First-principles data

Formula	Symmetry	Case	expt.	Theory	Remark	net spin moment [μB per atom]
Pb2V2Te5	P-3m1, no. 164	-	-	DFT-LDA	-	0.46
Ti3ReS5Se3	P3m1	on the lattice of Mo3ReS5Se3	-	r2SCAN+D3(BJ)-ATM	-	0.05
FeSbO4	Cmmm, no. 65	-	-	GGA-PBEsol	-	0.00
Fe	I4/mmm, no. 139	-	Fe (bct, I4/mmm): saturation moment per atom 2.2 μB (40 K, 0.8 nm film on MgO(001), Au capped, polarised neutron reflection)	rSCAN	-	0.00
CsMnF3	Pm-3m, no. 221	with the lattice vectors of CsTiF3	-	GGA-PBE	-	1.00
Hf2CoPd3Si4	C222, no. 21	-	-	DFT-LDA	doubtful: the smearing may have much effect on the result	0.00
Fe2PtNi	Pmmm, no. 47	-	-	GGA-PBEsol	-	1.58
Na2Fe2Nb4O13	C2/m, no. 12	-	-	PBE+U	-	0.00
Mn2Pd3Ni3	P-4m2, no. 115	-	-	GGA-PBEsol	-	1.23
rhombohedral LaFeO3	R-3c	at 6 GPa	LaFeO3 (orthorhombic perovskite, Pnma) at ambient pressure: saturation moment per atom 0.0088 μB (single crystal, in a saturating field, weak ferromagnetic moment of canted antiferromagnet, bulk)	GGA-PBE	-	0.00
rock-salt VO	Fm-3m, no. 225	-	-	HSE03	-	0.00
VMo2S3Se3	P3m1, no. 156	with the lattice vectors of NbMo2S3Se3	-	optB88-vdW	-	0.09
LuV4Si2	P4_2/mnm, no. 136	-	-	GGA-PBE	-	0.00
PtNi3	P2/m	at 4 GPa	Ni0.75Pt0.25 (alloy) at ambient pressure: saturation moment per atom 0.44 μB	GGA-PBE	-	0.51
cubic Sr2NiWO6	Fm-3m, no. 225	-0.8% biaxial strain parallel to (111)	-	GGA-PBEsol	-	0.20
FeYAsS	P4/nmm, no. 129	ferromagnetic	-	HSE	-	0.72
Hg2Mn3O8	C2/m, no. 12	-	-	GGA-PBEsol	-	0.69
Ba2NdSbO6	R-3, no. 148	uniaxial strain ∥ [0001]: -3.6%	-	r2SCAN+D3(BJ)	4f moments left out	0.00
CuZnO2	P3m1, no. 156	-	-	GGA-PBEsol	-	0.04
Sb2Co2Al2O9	Pbam, no. 55	-	-	r²SCAN	-	0.00
GdLaRu4Si4	Cmmm	-0.5% biaxial strain in the (010) plane	-	GGA-PBEsol	-	0.71
Zr2V3N5	R-3m, no. 166	with the lattice vectors of Zr2Nb3N5	-	GGA-PBEsol	doubtful	0.12
VReS3Se	P3m1, no. 156	-	-	rev-vdW-DF2	-	0.13
Pt4Co2Ge3	Amm2, no. 38	+0.5% biaxial strain parallel to (001)	-	GGA-PBE	-	0.18